r2SCAN+U+rVV10 run on Cs2MnCl5 (I4mm) finished: effective density of states in the valence band at 300 K = 3.8e+19 per cm³, VB1–VB2 splitting in the spin channel of the VBM = 0.53 eV, depth of the opposite-spin valence-band top below the VBM = 0.64 eV
r2SCAN+rVV10 run on Cs4O2F3 (C2/c) finished: effective density of states in the valence band at 300 K = 9.9e+20 per cm³, VB1–VB2 splitting in the spin channel of the VBM = 0.00 eV, depth of the opposite-spin valence-band top below the VBM = 0.45 eV